Relaxed structures from a DFT study of these cases:
- a 2-atom Ni cluster on TiN(111), with a full layer of NH in the places of the next N
- a single Ni adatom on TiN(111), with a full layer of NH in the places of the next N
- a 3-atom Ni cluster on TiN(111), with a full layer of NH in the places of the next N
- a 4-atom Ni cluster on TiN(111), with a full layer of NH in the places of the next N
- a 5-atom Ni cluster on TiN(111), with a full layer of NH in the places of the next N
- a 6-atom Ni cluster on TiN(111), with a full layer of NH in the places of the next N

They can include metastable forms and reference structures, such as a clean host or a free molecule. Learned potentials proposed many of the starting structures, and made any amorphous part.

A slab (H12N48Ni2O12Ti48, net moment 1.1 μB), relaxed in r2SCAN+rVV10 with the first 48 atoms held:
122
Lattice="10.3475 0 0 -5.1737 8.9612 0 0 0 28.9" pbc="T T F"
O 1.725 0 2
O 6.898 0 2
O -0.862 1.494 2
O 4.311 1.494 2
O 1.725 2.987 2
O 6.898 2.987 2
O -0.862 4.481 2
O 4.311 4.481 2
O -3.449 5.974 2
O 1.725 5.974 2
O -0.862 7.468 2
O 4.311 7.468 2
Ti 3.449 0 2.95
Ti 8.623 0 2.95
Ti 0.862 1.494 2.95
Ti 6.036 1.494 2.95
Ti -1.725 2.987 2.95
Ti 3.449 2.987 2.95
Ti 0.862 4.481 2.95
Ti 6.036 4.481 2.95
Ti -1.725 5.974 2.95
Ti 3.449 5.974 2.95
Ti -4.312 7.468 2.95
Ti 0.862 7.468 2.95
N 0 0 4.17
N 5.174 0 4.17
N 2.587 1.494 4.17
N 7.761 1.494 4.17
N 0 2.987 4.17
N 5.174 2.987 4.17
N -2.587 4.481 4.17
N 2.587 4.481 4.17
N 0 5.974 4.17
N 5.174 5.974 4.17
N -2.587 7.468 4.17
N 2.587 7.468 4.17
Ti 1.725 0 5.389
Ti 6.898 0 5.389
Ti -0.862 1.494 5.389
Ti 4.311 1.494 5.389
Ti 1.725 2.987 5.389
Ti 6.898 2.987 5.389
Ti -0.862 4.481 5.389
Ti 4.311 4.481 5.389
Ti -3.449 5.974 5.389
Ti 1.725 5.974 5.389
Ti -0.862 7.468 5.389
Ti 4.311 7.468 5.389
N 3.445 0.001 6.609
N 0.862 1.497 6.604
N 6.031 1.496 6.598
N -1.725 2.986 6.604
N 3.438 2.995 6.611
N 0.857 4.485 6.617
N 6.039 4.482 6.604
N -1.718 5.971 6.617
N 3.452 5.971 6.609
N -4.299 7.462 6.611
N 0.861 7.465 6.615
N 3.454 8.958 6.598
Ti 5.156 0.017 7.815
Ti 2.581 1.494 7.823
Ti 7.754 1.483 7.803
Ti -0.004 2.984 7.833
Ti 5.17 2.99 7.809
Ti 7.76 4.476 7.833
Ti 5.176 5.969 7.823
Ti 2.61 7.46 7.815
Ti -5.169 8.959 7.809
Ti 2.567 4.503 7.859
Ti 0.003 5.98 7.873
Ti -2.558 7.462 7.859
N 6.907 0.016 9.014
N 4.29 1.504 9.047
N 9.483 1.475 9.032
N 6.883 2.976 9.032
N 4.299 4.496 9.047
N 4.331 7.455 9.047
N -3.43 8.958 9.047
N 1.702 3.001 9.06
N -0.867 4.472 9.073
N -3.427 5.962 9.06
N 1.725 5.985 9.069
N -0.854 7.473 9.07
Ti 8.658 0.008 10.236
Ti 6.026 1.528 10.237
Ti 8.599 2.947 10.247
Ti 3.432 2.996 10.244
Ti -4.295 7.458 10.244
Ti 0.924 7.574 10.161
Ti 3.463 0.01 10.323
Ti 0.877 1.471 10.268
Ti 0.796 4.422 10.336
Ti 6.009 4.482 10.268
Ti -1.742 5.887 10.337
Ti 3.451 5.99 10.323
N 7.75 1.474 11.334
N -0.025 2.891 11.35
N 5.152 2.99 11.34
N 7.689 4.411 11.35
N -5.16 8.944 11.34
N 5.177 0.062 11.446
N 2.581 1.504 11.358
N 2.584 4.491 11.448
N 5.185 5.974 11.358
N -2.577 7.47 11.448
N 2.638 7.5 11.445
N -0.28 5.49 11.897
Ni 1.463 6.098 11.999
Ni -0.624 7.304 11.999
H 5.489 0.498 12.312
H 7.772 1.511 12.349
H 2.863 7.992 12.309
H 0.001 0.001 12.355
H 2.596 1.502 12.372
H -0.045 2.842 12.363
H 5.174 2.988 12.355
H 2.825 4.131 12.369
H 7.656 4.368 12.363
H 5.175 5.986 12.372
H -3.01 7.497 12.369
H -0.645 4.86 12.608

A slab (H12N48Ni3O12Ti48, net moment 3.5 μB), relaxed in r2SCAN+rVV10 with the first 48 atoms held:
123
Lattice="10.3475 0 0 -5.1737 8.9612 0 0 0 28.9" pbc="T T F"
O 1.725 0 2
O 6.898 0 2
O -0.862 1.494 2
O 4.311 1.494 2
O 1.725 2.987 2
O 6.898 2.987 2
O -0.862 4.481 2
O 4.311 4.481 2
O -3.449 5.974 2
O 1.725 5.974 2
O -0.862 7.468 2
O 4.311 7.468 2
Ti 3.449 0 2.95
Ti 8.623 0 2.95
Ti 0.862 1.494 2.95
Ti 6.036 1.494 2.95
Ti -1.725 2.987 2.95
Ti 3.449 2.987 2.95
Ti 0.862 4.481 2.95
Ti 6.036 4.481 2.95
Ti -1.725 5.974 2.95
Ti 3.449 5.974 2.95
Ti -4.312 7.468 2.95
Ti 0.862 7.468 2.95
N 0 0 4.17
N 5.174 0 4.17
N 2.587 1.494 4.17
N 7.761 1.494 4.17
N 0 2.987 4.17
N 5.174 2.987 4.17
N -2.587 4.481 4.17
N 2.587 4.481 4.17
N 0 5.974 4.17
N 5.174 5.974 4.17
N -2.587 7.468 4.17
N 2.587 7.468 4.17
Ti 1.725 0 5.389
Ti 6.898 0 5.389
Ti -0.862 1.494 5.389
Ti 4.311 1.494 5.389
Ti 1.725 2.987 5.389
Ti 6.898 2.987 5.389
Ti -0.862 4.481 5.389
Ti 4.311 4.481 5.389
Ti -3.449 5.974 5.389
Ti 1.725 5.974 5.389
Ti -0.862 7.468 5.389
Ti 4.311 7.468 5.389
N 3.445 0.008 6.609
N 0.859 1.497 6.608
N 6.033 1.49 6.608
N 3.448 2.992 6.608
N 8.619 2.98 6.609
N 0.863 4.48 6.62
N 6.04 4.479 6.608
N -1.726 5.974 6.62
N 3.457 5.974 6.609
N -4.307 7.469 6.608
N 0.863 7.469 6.62
N 3.448 8.957 6.608
Ti 0 0.001 7.817
Ti 5.146 0.008 7.844
Ti 2.576 1.513 7.826
Ti 7.75 1.475 7.826
Ti -0.027 2.98 7.844
Ti 5.174 2.986 7.817
Ti 2.607 4.5 7.843
Ti 7.768 4.453 7.843
Ti 5.195 5.974 7.824
Ti 2.607 7.448 7.843
Ti -2.58 7.495 7.843
Ti 0 5.974 7.866
N 1.716 3.002 9.045
N -3.432 5.974 9.043
N 1.716 8.946 9.045
N 1.727 0.015 9.058
N 4.299 1.499 9.059
N 9.472 1.489 9.059
N 6.901 2.972 9.058
N -0.867 4.473 9.066
N 4.323 4.49 9.057
N 1.734 5.974 9.066
N -0.867 7.476 9.066
N 4.323 7.459 9.057
Ti 8.646 0.028 10.249
Ti 3.472 2.96 10.249
Ti 0.898 4.419 10.203
Ti 6.001 4.475 10.247
Ti -1.796 5.974 10.202
Ti 0.898 7.53 10.203
Ti 6.001 7.474 10.247
Ti 0.875 1.461 10.251
Ti 6.049 1.527 10.25
Ti -1.722 2.991 10.323
Ti 3.447 5.974 10.321
Ti -1.722 8.958 10.323
N 0.001 0 11.371
N 2.578 1.511 11.372
N 7.752 1.478 11.373
N -0.011 3.02 11.444
N 5.175 2.988 11.371
N -2.553 4.487 11.44
N 2.566 4.506 11.44
N 5.194 5.975 11.37
N 2.565 7.442 11.441
N -2.553 7.461 11.44
N -0.011 8.928 11.445
Ni 1.465 5.974 12.248
H 5.466 0.402 12.315
H 0.291 2.584 12.314
H 2.792 4.029 12.311
H 7.269 4.529 12.311
Ni -0.73 4.71 12.252
Ni -0.731 7.239 12.252
H -3.079 7.419 12.311
H 2.792 7.921 12.311
H 2.609 1.455 12.386
H 7.786 1.535 12.386
H 5.176 2.989 12.387
H 5.132 5.973 12.384
H -5.172 8.957 12.387
N 0.007 5.975 13.382
H 0.023 5.976 14.397

A slab (H12N48Ni4O12Ti48, net moment 3.3 μB), relaxed in r2SCAN+rVV10 with the first 48 atoms held:
124
Lattice="10.3475 0 0 -5.1737 8.9612 0 0 0 28.9" pbc="T T F"
O 1.725 0 2
O 6.898 0 2
O -0.862 1.494 2
O 4.311 1.494 2
O 1.725 2.987 2
O 6.898 2.987 2
O -0.862 4.481 2
O 4.311 4.481 2
O -3.449 5.974 2
O 1.725 5.974 2
O -0.862 7.468 2
O 4.311 7.468 2
Ti 3.449 0 2.95
Ti 8.623 0 2.95
Ti 0.862 1.494 2.95
Ti 6.036 1.494 2.95
Ti -1.725 2.987 2.95
Ti 3.449 2.987 2.95
Ti 0.862 4.481 2.95
Ti 6.036 4.481 2.95
Ti -1.725 5.974 2.95
Ti 3.449 5.974 2.95
Ti -4.312 7.468 2.95
Ti 0.862 7.468 2.95
N 0 0 4.17
N 5.174 0 4.17
N 2.587 1.494 4.17
N 7.761 1.494 4.17
N 0 2.987 4.17
N 5.174 2.987 4.17
N -2.587 4.481 4.17
N 2.587 4.481 4.17
N 0 5.974 4.17
N 5.174 5.974 4.17
N -2.587 7.468 4.17
N 2.587 7.468 4.17
Ti 1.725 0 5.389
Ti 6.898 0 5.389
Ti -0.862 1.494 5.389
Ti 4.311 1.494 5.389
Ti 1.725 2.987 5.389
Ti 6.898 2.987 5.389
Ti -0.862 4.481 5.389
Ti 4.311 4.481 5.389
Ti -3.449 5.974 5.389
Ti 1.725 5.974 5.389
Ti -0.862 7.468 5.389
Ti 4.311 7.468 5.389
N 3.447 -0.001 6.608
N 8.618 -0.001 6.616
N 0.852 1.48 6.615
N 6.035 1.502 6.608
N -1.72 2.988 6.608
N 3.447 2.983 6.614
N 0.861 4.48 6.616
N 6.046 4.486 6.61
N -1.711 5.978 6.61
N 3.448 5.977 6.623
N 0.864 7.476 6.613
N 6.034 7.466 6.614
Ti 5.17 0.019 7.823
Ti 2.562 1.485 7.833
Ti 7.758 1.504 7.819
Ti 0.012 2.972 7.839
Ti 5.186 3.017 7.839
Ti -2.564 4.488 7.826
Ti 2.574 4.458 7.846
Ti 5.197 5.968 7.847
Ti -2.59 7.461 7.814
Ti 0.027 6.003 7.858
Ti 2.57 7.485 7.86
Ti 5.149 8.925 7.861
N 4.297 1.51 9.032
N -0.83 4.483 9.046
N 6.883 0.024 9.065
N 9.479 1.476 9.058
N 1.709 2.96 9.07
N 6.91 3.005 9.05
N 4.314 4.479 9.05
N -3.429 5.975 9.062
N 1.731 5.982 9.07
N 4.297 7.448 9.068
N -0.85 7.483 9.057
N -3.471 8.942 9.053
Ti 3.45 5.945 10.116
Ti 6.029 1.507 10.244
Ti 3.474 2.92 10.208
Ti 8.6 2.989 10.244
Ti 0.806 4.485 10.236
Ti -1.728 8.927 10.231
Ti 8.575 0.044 10.303
Ti 0.851 1.484 10.309
Ti 6.056 4.473 10.285
Ti -1.726 5.98 10.257
Ti -4.283 7.458 10.295
Ti 0.862 7.497 10.342
N 5.12 0.052 11.355
N 2.575 1.474 11.41
N 7.738 1.569 11.369
N 0.032 2.991 11.438
N 5.114 3.041 11.446
N -2.546 4.48 11.363
N 0.052 5.95 11.444
N -2.559 7.469 11.373
N 5.158 8.934 11.467
N 5.386 5.913 11.65
N 2.365 7.859 11.751
Ni 4.128 7.271 12.024
Ni 1.892 3.101 12.22
Ni 3.96 4.605 12.2
Ni 2.012 6.068 12.244
H 2.885 1.03 12.274
H 5.336 2.624 12.348
H -0.477 3.063 12.317
H 5.103 0.03 12.37
H 0.201 0.328 12.398
H 7.746 1.579 12.385
H 7.777 4.437 12.378
H 6.084 5.834 12.391
H -0.374 5.854 12.363
H -2.537 7.476 12.389
H 1.992 8.473 12.475
N 2.314 4.529 13.227
H 2.501 4.568 14.227

A slab (H12N48Ni5O12Ti48, net moment 1.6 μB), relaxed in r2SCAN+rVV10 with the first 48 atoms held:
125
Lattice="10.3475 0 0 -5.1737 8.9612 0 0 0 28.9" pbc="T T F"
O 1.725 0 2
O 6.898 0 2
O -0.862 1.494 2
O 4.311 1.494 2
O 1.725 2.987 2
O 6.898 2.987 2
O -0.862 4.481 2
O 4.311 4.481 2
O -3.449 5.974 2
O 1.725 5.974 2
O -0.862 7.468 2
O 4.311 7.468 2
Ti 3.449 0 2.95
Ti 8.623 0 2.95
Ti 0.862 1.494 2.95
Ti 6.036 1.494 2.95
Ti -1.725 2.987 2.95
Ti 3.449 2.987 2.95
Ti 0.862 4.481 2.95
Ti 6.036 4.481 2.95
Ti -1.725 5.974 2.95
Ti 3.449 5.974 2.95
Ti -4.312 7.468 2.95
Ti 0.862 7.468 2.95
N 0 0 4.17
N 5.174 0 4.17
N 2.587 1.494 4.17
N 7.761 1.494 4.17
N 0 2.987 4.17
N 5.174 2.987 4.17
N -2.587 4.481 4.17
N 2.587 4.481 4.17
N 0 5.974 4.17
N 5.174 5.974 4.17
N -2.587 7.468 4.17
N 2.587 7.468 4.17
Ti 1.725 0 5.389
Ti 6.898 0 5.389
Ti -0.862 1.494 5.389
Ti 4.311 1.494 5.389
Ti 1.725 2.987 5.389
Ti 6.898 2.987 5.389
Ti -0.862 4.481 5.389
Ti 4.311 4.481 5.389
Ti -3.449 5.974 5.389
Ti 1.725 5.974 5.389
Ti -0.862 7.468 5.389
Ti 4.311 7.468 5.389
N 3.451 0.007 6.619
N 0.864 1.489 6.608
N 6.03 1.499 6.615
N 3.453 2.991 6.612
N 8.618 2.986 6.608
N 0.859 4.475 6.61
N 6.041 4.486 6.619
N -1.723 5.979 6.612
N 3.453 5.973 6.622
N -4.304 7.465 6.614
N 0.86 7.471 6.622
N 3.445 8.955 6.622
Ti 7.739 1.508 7.832
Ti -0.022 2.949 7.826
Ti 5.165 2.998 7.834
Ti 2.596 4.478 7.832
Ti -0.007 5.981 7.832
Ti -2.574 7.465 7.834
Ti -5.15 8.949 7.832
Ti 5.189 0.015 7.852
Ti 2.584 1.52 7.854
Ti -2.563 4.491 7.854
Ti 5.179 5.995 7.852
Ti 2.574 7.446 7.891
N 9.474 1.474 9.035
N 1.726 2.981 9.041
N -0.869 4.478 9.041
N 1.722 5.97 9.05
N 1.722 0.005 9.058
N 4.317 1.515 9.064
N 6.904 2.987 9.058
N 4.325 4.49 9.073
N -3.433 5.99 9.064
N -0.861 7.484 9.073
N 4.306 7.451 9.073
N 1.712 8.948 9.073
Ti 0.864 4.483 10.039
Ti 3.397 0.045 10.239
Ti 8.649 0.044 10.168
Ti 6.101 4.458 10.24
Ti 0.833 1.485 10.258
Ti 6.028 1.486 10.312
Ti 3.498 2.982 10.31
Ti 8.63 2.957 10.258
Ti 3.471 5.867 10.279
Ti -1.754 6.014 10.31
Ti 0.758 7.433 10.279
Ti 6.033 7.457 10.313
N 7.711 1.461 11.428
N 5.229 2.987 11.379
N -2.615 7.516 11.379
N 5.17 8.902 11.428
N 5.243 0.021 11.478
N 2.574 1.499 11.47
N -2.576 4.472 11.47
N 5.157 6.045 11.479
N -0.201 2.639 11.771
N 2.955 4.471 11.789
N -0.195 6.289 11.792
Ni 1.573 3.207 11.986
Ni -0.598 4.46 11.987
Ni 1.527 5.635 12.155
Ni 3.962 7.569 12.176
Ni 1.987 8.707 12.174
H 0.316 0.295 12.329
H 7.858 1.914 12.329
H 4.735 0.032 12.361
H 2.715 1.185 12.431
H 5.235 2.951 12.395
H 7.428 4.437 12.431
H 5.419 5.609 12.361
H -2.649 7.502 12.395
H -0.552 2.032 12.513
H 3.654 4.463 12.532
H -0.551 6.89 12.534
N 2.381 7.109 12.961
H 2.345 7.071 13.986

A slab (H12N48Ni5O12Ti48, net moment 0.8 μB), relaxed in r2SCAN+rVV10 with the first 48 atoms held:
125
Lattice="10.3475 0 0 -5.1737 8.9612 0 0 0 28.9" pbc="T T F"
O 1.725 0 2
O 6.898 0 2
O -0.862 1.494 2
O 4.311 1.494 2
O 1.725 2.987 2
O 6.898 2.987 2
O -0.862 4.481 2
O 4.311 4.481 2
O -3.449 5.974 2
O 1.725 5.974 2
O -0.862 7.468 2
O 4.311 7.468 2
Ti 3.449 0 2.95
Ti 8.623 0 2.95
Ti 0.862 1.494 2.95
Ti 6.036 1.494 2.95
Ti -1.725 2.987 2.95
Ti 3.449 2.987 2.95
Ti 0.862 4.481 2.95
Ti 6.036 4.481 2.95
Ti -1.725 5.974 2.95
Ti 3.449 5.974 2.95
Ti -4.312 7.468 2.95
Ti 0.862 7.468 2.95
N 0 0 4.17
N 5.174 0 4.17
N 2.587 1.494 4.17
N 7.761 1.494 4.17
N 0 2.987 4.17
N 5.174 2.987 4.17
N -2.587 4.481 4.17
N 2.587 4.481 4.17
N 0 5.974 4.17
N 5.174 5.974 4.17
N -2.587 7.468 4.17
N 2.587 7.468 4.17
Ti 1.725 0 5.389
Ti 6.898 0 5.389
Ti -0.862 1.494 5.389
Ti 4.311 1.494 5.389
Ti 1.725 2.987 5.389
Ti 6.898 2.987 5.389
Ti -0.862 4.481 5.389
Ti 4.311 4.481 5.389
Ti -3.449 5.974 5.389
Ti 1.725 5.974 5.389
Ti -0.862 7.468 5.389
Ti 4.311 7.468 5.389
N 8.623 -0.001 6.63
N 0.871 1.486 6.614
N 6.034 1.501 6.621
N 3.453 2.99 6.615
N 8.621 2.987 6.618
N 0.864 4.469 6.61
N 6.026 4.494 6.614
N -1.725 5.974 6.61
N 3.446 5.975 6.623
N -4.31 7.47 6.615
N 0.862 7.464 6.618
N -1.714 8.96 6.61
Ti 5.191 0.004 7.847
Ti 2.61 1.49 7.821
Ti 0.009 2.954 7.83
Ti 2.569 4.474 7.845
Ti 7.732 4.488 7.823
Ti 0.004 5.943 7.83
Ti -2.575 7.475 7.82
Ti 0.022 -0.001 7.862
Ti 7.743 1.506 7.87
Ti 5.179 3.017 7.85
Ti 5.173 6.009 7.856
Ti 2.573 7.458 7.877
N -0.859 4.465 9.031
N -0.858 7.464 9.045
N 4.334 1.498 9.064
N 9.478 1.478 9.062
N 1.73 2.985 9.059
N 6.885 3.009 9.068
N 4.307 4.5 9.065
N 1.709 5.955 9.07
N 6.881 5.983 9.062
N 4.299 7.483 9.08
N -3.433 8.957 9.065
N 1.734 8.958 9.082
Ti 5.982 1.466 10.245
Ti 3.43 2.964 10.24
Ti -1.688 3.062 10.184
Ti 3.47 5.901 10.246
Ti -1.764 5.987 10.198
Ti 0.787 7.472 10.213
Ti 3.47 8.96 10.184
Ti 0.887 1.521 10.253
Ti 0.875 4.49 10.303
Ti 6.042 4.454 10.3
Ti 6.035 7.442 10.304
Ti -1.772 8.954 10.269
N 2.607 1.488 11.394
N -0.021 2.94 11.442
N 7.74 4.468 11.441
N -0.031 5.949 11.405
N -2.582 7.459 11.387
N 5.233 2.97 11.49
N 2.572 4.472 11.48
N 5.137 6.006 11.474
N 0.096 8.96 11.462
N 0.029 0.074 11.568
Ni 9.084 1.567 12.184
Ni 7.127 2.739 12.178
Ni 1.703 6.133 12.193
Ni 4.156 7.574 12.239
H 4.71 0.119 12.308
H 0.745 0.156 12.293
H 0.221 3.343 12.348
H -0.528 6.051 12.291
H 2.564 1.529 12.411
H 4.74 2.864 12.375
H 2.843 4.072 12.377
H -2.383 4.859 12.356
H 5.355 5.537 12.353
H -2.575 7.435 12.404
Ni 1.736 8.435 12.444
N 7.499 1.161 13.034
N 2.741 7.13 13.299
H 7.607 1.207 14.053
H 2.819 6.988 14.305

A slab (H12N48Ni5O12Ti48, net moment 1.5 μB), relaxed in r2SCAN+rVV10 with the first 48 atoms held:
125
Lattice="10.3475 0 0 -5.1737 8.9612 0 0 0 28.9" pbc="T T F"
O 1.725 0 2
O 6.898 0 2
O -0.862 1.494 2
O 4.311 1.494 2
O 1.725 2.987 2
O 6.898 2.987 2
O -0.862 4.481 2
O 4.311 4.481 2
O -3.449 5.974 2
O 1.725 5.974 2
O -0.862 7.468 2
O 4.311 7.468 2
Ti 3.449 0 2.95
Ti 8.623 0 2.95
Ti 0.862 1.494 2.95
Ti 6.036 1.494 2.95
Ti -1.725 2.987 2.95
Ti 3.449 2.987 2.95
Ti 0.862 4.481 2.95
Ti 6.036 4.481 2.95
Ti -1.725 5.974 2.95
Ti 3.449 5.974 2.95
Ti -4.312 7.468 2.95
Ti 0.862 7.468 2.95
N 0 0 4.17
N 5.174 0 4.17
N 2.587 1.494 4.17
N 7.761 1.494 4.17
N 0 2.987 4.17
N 5.174 2.987 4.17
N -2.587 4.481 4.17
N 2.587 4.481 4.17
N 0 5.974 4.17
N 5.174 5.974 4.17
N -2.587 7.468 4.17
N 2.587 7.468 4.17
Ti 1.725 0 5.389
Ti 6.898 0 5.389
Ti -0.862 1.494 5.389
Ti 4.311 1.494 5.389
Ti 1.725 2.987 5.389
Ti 6.898 2.987 5.389
Ti -0.862 4.481 5.389
Ti 4.311 4.481 5.389
Ti -3.449 5.974 5.389
Ti 1.725 5.974 5.389
Ti -0.862 7.468 5.389
Ti 4.311 7.468 5.389
N 3.449 0 6.611
N 0.863 1.493 6.604
N 6.018 1.499 6.609
N -1.726 2.988 6.604
N 3.434 2.999 6.62
N 0.866 4.486 6.625
N 6.036 4.481 6.611
N -1.707 5.967 6.62
N 3.451 5.971 6.62
N -4.298 7.455 6.609
N 0.859 7.468 6.62
N 3.445 8.955 6.598
Ti 2.583 1.488 7.822
Ti 7.745 1.483 7.798
Ti -0.004 2.98 7.826
Ti 5.148 3.003 7.843
Ti 7.758 4.476 7.822
Ti 5.178 5.961 7.841
Ti -2.562 7.453 7.844
Ti 2.582 7.458 7.827
Ti 5.171 8.941 7.798
Ti -0.014 8.958 7.839
Ti 2.579 4.507 7.901
Ti 0.027 5.981 7.902
N 6.887 0.009 9.035
N -0.856 1.506 8.992
N 6.873 2.992 9.03
N 4.324 7.462 9.037
N -3.434 8.941 9.03
N 4.281 1.497 9.051
N 1.715 2.989 9.065
N -0.854 4.474 9.066
N 4.285 4.506 9.084
N -3.431 5.95 9.053
N 1.734 5.99 9.13
N -0.827 7.457 9.083
Ti 8.671 0.085 10.154
Ti 0.861 1.451 10.245
Ti 6.012 1.542 10.219
Ti 8.588 2.966 10.244
Ti -4.258 7.471 10.221
Ti 3.389 2.936 10.294
Ti 0.815 4.394 10.331
Ti 6.013 4.487 10.284
Ti -1.738 5.898 10.296
Ti 3.467 6.105 10.255
Ti 0.966 7.551 10.256
Ti -1.708 8.944 10.284
N 0.02 -0.001 11.314
N 2.568 1.406 11.35
N 7.749 1.513 11.313
N -0.068 2.871 11.327
N 5.183 2.966 11.445
N 7.698 4.423 11.352
N -2.609 7.464 11.447
N 5.154 0.071 11.533
N 5.242 5.993 11.546
N 2.715 7.701 11.526
N 2.348 4.003 11.862
N -0.276 5.537 11.861
Ni 4.113 4.522 12.036
Ni -0.723 7.323 12.037
H 3.151 8.497 12.053
H 5.159 0.718 12.321
H 7.751 1.509 12.332
H -0.115 2.792 12.338
H 5.83 6.298 12.321
H -5.168 8.956 12.332
H 2.567 1.353 12.364
H 5.484 2.745 12.397
H 7.656 4.386 12.365
Ni 1.499 5.556 12.376
H -2.951 7.621 12.398
H 2.019 3.282 12.505
H -0.739 4.893 12.503
Ni 3.476 6.579 12.856
Ni 1.377 7.76 12.874

A slab (H12N48Ni5O12Ti48, net moment 2.3 μB), relaxed in RPBE with the first 48 atoms held:
125
Lattice="10.3475 0 0 -5.1737 8.9612 0 0 0 28.9" pbc="T T F"
O 1.725 0 2
O 6.898 0 2
O -0.862 1.494 2
O 4.311 1.494 2
O 1.725 2.987 2
O 6.898 2.987 2
O -0.862 4.481 2
O 4.311 4.481 2
O -3.449 5.974 2
O 1.725 5.974 2
O -0.862 7.468 2
O 4.311 7.468 2
Ti 3.449 0 2.95
Ti 8.623 0 2.95
Ti 0.862 1.494 2.95
Ti 6.036 1.494 2.95
Ti -1.725 2.987 2.95
Ti 3.449 2.987 2.95
Ti 0.862 4.481 2.95
Ti 6.036 4.481 2.95
Ti -1.725 5.974 2.95
Ti 3.449 5.974 2.95
Ti -4.312 7.468 2.95
Ti 0.862 7.468 2.95
N 0 0 4.17
N 5.174 0 4.17
N 2.587 1.494 4.17
N 7.761 1.494 4.17
N 0 2.987 4.17
N 5.174 2.987 4.17
N -2.587 4.481 4.17
N 2.587 4.481 4.17
N 0 5.974 4.17
N 5.174 5.974 4.17
N -2.587 7.468 4.17
N 2.587 7.468 4.17
Ti 1.725 0 5.389
Ti 6.898 0 5.389
Ti -0.862 1.494 5.389
Ti 4.311 1.494 5.389
Ti 1.725 2.987 5.389
Ti 6.898 2.987 5.389
Ti -0.862 4.481 5.389
Ti 4.311 4.481 5.389
Ti -3.449 5.974 5.389
Ti 1.725 5.974 5.389
Ti -0.862 7.468 5.389
Ti 4.311 7.468 5.389
N 8.617 0.007 6.642
N 0.856 1.484 6.644
N 6.028 1.501 6.648
N 3.441 2.979 6.641
N 8.621 2.987 6.646
N 0.856 4.475 6.646
N 6.045 4.481 6.641
N 3.449 5.974 6.64
N -4.298 7.467 6.645
N 0.858 7.476 6.649
N 3.45 -0.001 6.65
N -1.712 5.975 6.652
Ti 2.575 1.498 7.887
Ti 7.758 1.497 7.884
Ti -0.002 2.977 7.883
Ti 5.15 3.021 7.906
Ti 2.572 4.458 7.864
Ti 7.758 4.478 7.889
Ti 0.031 5.981 7.932
Ti 5.195 5.973 7.861
Ti -2.572 7.462 7.904
Ti 2.587 7.486 7.867
Ti 5.153 8.93 7.906
Ti -0.005 8.96 7.907
N 6.882 0.012 9.148
N 4.283 1.514 9.125
N 9.462 1.472 9.125
N 1.711 2.963 9.139
N 6.889 3.017 9.125
N -0.838 4.487 9.134
N 4.308 4.485 9.111
N -3.413 5.97 9.14
N 1.729 5.98 9.116
N 4.315 7.465 9.116
N -3.451 8.932 9.124
N -0.83 7.477 9.17
Ti 3.446 5.972 10.096
Ti 0.826 1.428 10.339
Ti 6.013 1.579 10.311
Ti 3.456 0.015 10.394
Ti 8.562 0.043 10.407
Ti 3.388 2.941 10.405
Ti -1.717 2.996 10.369
Ti 0.883 4.4 10.368
Ti 6.101 4.531 10.399
Ti -1.649 5.983 10.409
Ti -4.272 7.433 10.353
Ti 0.897 7.551 10.433
N 5.156 0.083 11.535
N 2.549 1.437 11.488
N 7.725 1.558 11.471
N -0.033 2.929 11.469
N -2.526 4.473 11.491
N -2.568 7.493 11.538
N 5.151 3.034 11.593
N 5.146 8.914 11.597
N 0.035 5.874 11.732
N 2.384 4.129 11.967
N 5.565 5.96 11.963
N 2.395 7.811 11.978
Ni 4.163 4.721 12.143
Ni 4.179 7.221 12.145
Ni 2.03 5.971 12.17
H 0.172 0.296 12.542
H 5.37 0.493 12.451
H 2.573 1.383 12.508
H 7.733 1.59 12.492
H -0.039 2.879 12.49
H -2.518 4.466 12.513
H -0.182 5.291 12.549
H -3.01 7.588 12.458
H 5.363 2.738 12.55
Ni -0.824 7.477 12.566
H 2.049 3.524 12.724
H 6.248 5.943 12.73
H 2.055 8.361 12.776
Ni -0.816 7.595 14.775
